DFT results

| Formula | Case | Method | Remark | Reaction energy Er for occupying the vacant O site from ½N2 (charge state going from 0 to -1, electron chemical potential at the CBM, negative if downhill) [eV] | Reaction energy Er for occupying the vacant O site from ½N2 (charge state going from +2 to -1, electron chemical potential at the CBM, negative if downhill) [eV] |
|---|---|---|---|---|---|
| N on O's site in amorphous InGaZnO4 of low density (5.53 g/cm³) | at an O site originally bonded to Ga at 1.90 Å, Zn at 2.02 Å, In at 2.11 Å, Zn at 2.12 Å | DD-PBE0 | a learned potential made the glass; not checked against measurements, and a related check on crystals missed; one site in one model | -0.20 | -0.93 |